{"compound": "SnMg₂SiO₆", "space_group": "R3, no. 146", "method": "PBE", "cell parameter a [Å]": 5.086, "c-axis lattice parameter [Å]": 13.78, "ρ [g/cm3]": 4.702, "⟨d_NN⟩ [Å]": 1.898, "shortest Mg–neighbor distance in the first coordination shell [Å]": 2.019, "maximum first-shell Mg–neighbour separation r_max [Å]": 2.251}